Simulation summary

| compound | space group | system | functional | remark | result |
|---|---|---|---|---|---|
| θ-Al₂O₃ | C2/m | Si–Si defect pair (Si(Al)–Si(Al)), charge -1, spin 1/2, on the Al site with 4 O at a mean 1.77 Å and the Al site with 6 O at a mean 1.93 Å, about Cs symmetry, nucleus: O with 4 Al at 1.82 to 2.00 Å, 3.71 Å from the atom with the most spin, mean of 2 alike | r2SCAN on HSE06 geometries | this charge is never the stable one | ¹⁷O quadrupole coupling constant -0.94 MHz; ∫(ρ↑ − ρ↓) dV over the atom's Voronoi cell 0.032 electrons |
| hydroxylated (101) face of α-cristobalite SiO₂ with 4.9 OH nm⁻² present as single silanols | - | band of the Si-O stretch of OH bonded to Si (mixed with the motion of the slab's own bonds; bend of OH bonded to Si; the higher in wavenumber of 2 such; one mode per cell) at the reacting site before the step B-O-H* + Hf(NMe2)4 → B-O-Hf(NMe2)3* + HNMe2 (earlier: BCl3 binds at O-H and loses Cl as HCl, then H2O replaces the grafted group's Cl with OH, releasing HCl (twice)), 1.6 nm² cell | rev-vdW-DF2 | not checked against measurements | infrared intensity per cell for polarization perpendicular to the surface 0.3 km/mol |
| HCOOH adsorbed on fluorinated β-Ga2O3(010), with 2.9 terminal F and 8.7 bridging F per nm² | - | coverage 0.73 per nm², intact | r2SCAN+rVV10 | the surface is metastable, as it has a lower form | E_def(surface) 0.40 eV; molecular deformation energy on adsorption 0.16 eV; interaction energy between the deformed adsorbate and the deformed surface -2.24 eV; dispersion component of the adsorption energy from the nonlocal correlation functional -0.24 eV; change in vibrational zero-point energy (ZPE) due to adsorption 0.07 eV; maximum adsorbate vibrational wavenumber (harmonic approximation) 3174 cm-1 |
| amorphous indium-zinc oxide (1:1 In:Zn) | - | In atom (with a share of the trapped electrons; neighbours O at 2.08, 2.11, 2.45 and 2.55 Å; nearest metal Zn at 2.55 Å; 1.84 Å from the defect) at an O vacancy (charge 0; the missing O was bonded to 1 In and 2 Zn; nearest metals Zn at 1.7 Å, In at 1.8 Å, Zn at 2.3 Å, Zn at 3.4 Å and Zn at 3.5 Å) | r2SCAN | a learned potential made the glass; the structure isn't a minimum in HSE06 | excess s-electron population in the atomic sphere over that of the same atom in the absence of the defect 0.15 |